CdZnGe2P4 (I-4, No. 82); r2SCAN meta-GGA; strongest infrared line: 350 cm-1; strongest infrared line's intensity: 731 km/mol; total infrared intensity: 2152 km/mol; highest polar longitudinal frequency: 399 cm-1
Ag2SiTe2Se (Cmc2_1, No. 36); r2SCAN+rVV10 and r2SCAN; strongest infrared line: 277 cm-1; strongest infrared line's intensity: 480 km/mol; total infrared intensity: 1336 km/mol; highest polar longitudinal frequency: 392 cm-1
Na4SnSe4 (P-42_1c, No. 114); r2SCAN+rVV10 and r2SCAN; strongest infrared line: 194 cm-1; strongest infrared line's intensity: 218 km/mol; total infrared intensity: 1339 km/mol; highest polar longitudinal frequency: 253 cm-1
Ba2HfTiO6 (P4mm, No. 99); r2SCAN meta-GGA; strongest infrared line: 173 cm-1; strongest infrared line's intensity: 7099 km/mol; total infrared intensity: 13854 km/mol; highest polar longitudinal frequency: 761 cm-1
W2MoSe4S2 (P3m1, No. 156); r2SCAN+rVV10 and r2SCAN; strongest infrared line: 291 cm-1; strongest infrared line's intensity: 91.7 km/mol; total infrared intensity: 134 km/mol; highest polar longitudinal frequency: 425 cm-1
Y2CoPtO6 (P2_1/c, No. 14); r2SCAN+U and HSE06; strongest infrared line: 552 cm-1; strongest infrared line's intensity: 920 km/mol; total infrared intensity: 6796 km/mol; highest polar longitudinal frequency: 680 cm-1
yttrium molybdate (Y2Mo3O12) (P-42_1m, No. 113); r2SCAN meta-GGA; strongest infrared line: 859 cm-1; strongest infrared line's intensity: 3692 km/mol; total infrared intensity: 14389 km/mol; highest polar longitudinal frequency: 1006 cm-1
ABW-type CsAlSiO4; r2SCAN meta-GGA; strongest infrared line: 961 cm-1; strongest infrared line's intensity: 982 km/mol; total infrared intensity: 4442 km/mol; highest polar longitudinal frequency: 1163 cm-1